Computed values

Formula; Space group; Case; Functional; Remark; Surface energy [J/m2]
rutile HfO2; P42/mnm; (001) surface, 8.0 Å film; SevenNet-l3i5 (machine-learned potential); -; 1.91
Al3PAsSb; Cm; (010) surface, 8.2 Å film; revPBE; doubtful: it includes the strain energy of another functional's geometry; 0.59
B2 AuMg; Pm-3m; (110)-oriented surface, 16.1 Å thick film; GGA-PBEsol; -; 0.96
tantalum phosphide (TaP); I41md; (110)-oriented surface, 4.7 Å thick film; WC; doubtful: it includes the strain energy of another functional's geometry; 2.34
CaMnSn; P4/nmm; (100) surface, 8.9 Å film; GGA-PBEsol; not the ground state; 0.98
MoSi2-type FeAl2; I4/mmm; (110) surface, 4.2 Å film; PET-OMat-S (machine-learned potential); -; 1.61
rock-salt ScN; Fm-3m; (110) surface, 9.6 Å film; SevenNet-l3i5 (machine-learned potential); -; 2.49
Mo5W2; C2/m; (001)-oriented surface, 10.5 Å thick film; r2SCAN+SOC; doubtful: it includes the strain energy of another functional's geometry; 3.43